1. tetragonal CdHgZn$_2$S$_4$ (I$\bar{4}$2m): r2SCAN+D3(BJ) reciprocal of the direction-averaged inverse hole effective mass 0.328 m₀
2. cubic Cs$_2$AuCl (Fm$\bar{3}$m): DFT-PBEsol (remark: doubtful) reciprocal of the direction-averaged inverse hole effective mass 1.732 m₀